{"formula": "Al2InBP4", "sg": "R3m, #160", "case": "point defect Si_Al (site 1 of 2), 1 out of 8", "xc": "r2SCAN meta-GGA", "unit-cell parameter a [Å]": 3.778, "c-axis length [Å]": 37.68, "doped-site bond distance d_avg, averaged over the 4 nearest neighbours [Å]": 2.271, "ΔV/V (per-atom volumes) [%]": -0.968}
{"formula": "Al3Ru2", "sg": "I4/mmm, #139", "case": "point defect Li_Ru, 5.56% Li-doped", "xc": "r2SCAN meta-GGA", "unit-cell parameter a [Å]": 3.077, "c-axis length [Å]": 14.34, "doped-site bond distance d_avg, averaged over the 14 nearest neighbours [Å]": 2.801, "ΔV/V (per-atom volumes) [%]": 0.388}
{"formula": "Ga5Co2Sr", "sg": "Immm, #71", "xc": "r2SCAN meta-GGA", "unit-cell parameter a [Å]": 4.017, "cell parameter along the b axis [Å]": 6.856, "c-axis length [Å]": 10.08, "density ρ [g cm⁻³]": 6.630, "mean nearest-neighbor separation [Å]": 2.451, "minimum distance between any two atoms [Å]": 2.248}
{"formula": "wolframite-type TaScO4", "case": "point defect Pd_Sc, 1 out of 4", "xc": "r2SCAN meta-GGA", "unit-cell parameter a [Å]": 4.799, "cell parameter along the b axis [Å]": 5.728, "c-axis length [Å]": 5.110, "doped-site bond distance d_avg, averaged over the 6 nearest neighbours [Å]": 2.106, "ΔV/V (per-atom volumes) [%]": -0.210}
{"formula": "In3Pd12Hf", "sg": "P4/mmm, #123", "case": "point defect Pt_Pd (site 2 of 5), 1 out of 24", "xc": "r2SCAN meta-GGA", "unit-cell parameter a [Å]": 3.992, "c-axis length [Å]": 16.02, "doped-site bond distance d_avg, averaged over the 12 nearest neighbours [Å]": 2.827, "ΔV/V (per-atom volumes) [%]": 0.023}
{"formula": "Al3GaFe4", "sg": "Pmmm, #47", "case": "point defect Ru_Fe (next to 8 Al), 1 out of 16", "xc": "DFT (PBEsol)", "unit-cell parameter a [Å]": 2.869, "cell parameter along the b axis [Å]": 4.032, "c-axis length [Å]": 8.070, "doped-site bond distance d_avg, averaged over the 8 nearest neighbours [Å]": 2.497, "ΔV/V (per-atom volumes) [%]": 1.136}
{"formula": "PdRh7", "sg": "Fm-3m, #225", "case": "point defect Cd_Pd, 1 out of 4", "xc": "r2SCAN meta-GGA", "unit-cell parameter a [Å]": 7.659, "doped-site bond distance d_avg, averaged over the 12 nearest neighbours [Å]": 2.740, "ΔV/V (per-atom volumes) [%]": 0.886}
{"formula": "Al5Ni2Rh2Ir", "sg": "P4/mmm, #123", "xc": "r2SCAN meta-GGA", "unit-cell parameter a [Å]": 2.949, "c-axis length [Å]": 14.59, "density ρ [g cm⁻³]": 8.506, "mean nearest-neighbor separation [Å]": 2.529, "minimum distance between any two atoms [Å]": 2.494}
{"formula": "Ag2LiPt5", "sg": "Fmmm, #69", "xc": "r2SCAN meta-GGA", "unit-cell parameter a [Å]": 5.517, "cell parameter along the b axis [Å]": 5.519, "c-axis length [Å]": 16.02, "density ρ [g cm⁻³]": 16.32, "mean nearest-neighbor separation [Å]": 2.712, "average bond length from Li to its 12 closest atoms [Å]": 2.717}
{"formula": "Li6CoO4", "sg": "P42/nmc", "case": "N substituting for O, 1 in 16", "xc": "HSE06 hybrid DFT", "unit-cell parameter a [Å]": 6.501, "c-axis length [Å]": 4.621, "doped-site bond distance d_avg, averaged over the 7 nearest neighbours [Å]": 2.002, "ΔV/V (per-atom volumes) [%]": 0.282}
{"formula": "CuPt3Y2", "sg": "P6_3/mmc, #194", "case": "point defect Zr_Y, 1 out of 12", "xc": "r2SCAN meta-GGA", "unit-cell parameter a [Å]": 5.483, "c-axis length [Å]": 8.280, "doped-site bond distance d_avg, averaged over the 16 nearest neighbours [Å]": 3.149, "ΔV/V (per-atom volumes) [%]": -0.579}
{"formula": "Ga3InP4", "sg": "Amm2, #38", "case": "point defect Mg_In, 1 out of 4", "xc": "r2SCAN meta-GGA", "unit-cell parameter a [Å]": 3.901, "cell parameter along the b axis [Å]": 7.872, "c-axis length [Å]": 11.19, "doped-site bond distance d_avg, averaged over the 4 nearest neighbours [Å]": 2.462, "ΔV/V (per-atom volumes) [%]": -0.530}